Calculated properties

| compound | symmetry | system | method | remark | result |
|---|---|---|---|---|---|
| NbWMo2S8 | Pmm2 | -3% uniaxial strain along [100], other dimensions held | PBE+D3(BJ) | - | ΔE vs. the undeformed cell 12.41 meV per atom; uniaxial stress (tension positive) -7.533 GPa |
| ordered W₀.₂₅Mo₀.₇₅Ru₃ | Pmm2 | -2% uniaxial strain parallel to [001] | PBEsol | doubtful | ΔE vs. the undeformed cell 7.798 meV per atom |
| Bi1 Nb1 | I4₁md | +1.6% isotropic strain within the (001) plane | LDA | - | ΔE vs. the undeformed cell 7.668 meV per atom; average in-plane stress (tensile positive) 3.421 GPa |
| RbKMg2F6 | P4/mmm | -1.6% biaxial strain in the (001) plane | PET-OMat-S (machine-learned potential) | - | ΔE vs. the undeformed cell 2.950 meV per atom; average in-plane stress (tensile positive) -2.236 GPa |
| NaH | Fm-3m | -1.5% biaxial strain in the (001) plane | PET-OMAD-S (machine-learned potential) | - | ΔE vs. the undeformed cell 1.019 meV per atom; average in-plane stress (tensile positive) -0.798 GPa |
| C3 Si2 | R3m | -2% isotropic strain within the (112̄0) plane | GFN1-xTB (tight binding) | - | ΔE vs. the undeformed cell 12.93 meV per atom; average in-plane stress (tensile positive) -10.40 GPa |
| WMoS2Se2 | P-6m2 | -0.5% biaxial strain in the (0001) plane | rev-vdW-DF2 | - | ΔE vs. the undeformed cell 0.746 meV per atom; average in-plane stress (tensile positive) -1.254 GPa |
| Co5 Cu1 | P6̄2m | [11̄00] axis strained by +3.6%, remaining dimensions unchanged | PET-OMat-S (machine-learned potential) | - | ΔE vs. the undeformed cell 11.70 meV per atom; uniaxial stress (tension positive) 8.930 GPa |
| α-aluminum | - | +1% uniaxial strain parallel to [111] | EAM (force field) | - | ΔE vs. the undeformed cell 0.441 meV per atom; uniaxial stress (tension positive) 0.878 GPa |
| ordered In₀.₅Ga₁.₅O₃ | Cm | +2.25% uniaxial strain parallel to [010] | GFN1-xTB (tight binding) | - | ΔE vs. the undeformed cell 3.377 meV per atom; uniaxial stress (tension positive) 3.988 GPa |
| zinc metastannate | P2/c | -3% isotropic strain within the (001) plane | MACE-MPA-0+D3(BJ) (machine-learned potential) | - | ΔE vs. the undeformed cell 15.60 meV per atom; average in-plane stress (tensile positive) -7.506 GPa |
| Cl1 Cu3 S3 Te1 | R3m | -1.6% isotropic strain within the (0001) plane | PBE | - | ΔE vs. the undeformed cell 3.392 meV per atom; average in-plane stress (tensile positive) -1.559 GPa |